Computed values

Calculations on threefold-coordinated Ge atom bonded to two Ge and one O, close to the HfO₂/Ge(001) interface (0.4 Å into the Ge from interface 2, the lower (001) face of Ge against HfO2, total charge 0, reaction: Ge-H + H′2 → Ge-H′ + HH′) with RPBE (remark: one path at one site in one model; an end point may not be fully relaxed; not checked against measurements) yield an energy of the reaction end point, taking the isolated charge-neutral passivated site plus H₂(g) as zero of 0.92 eV.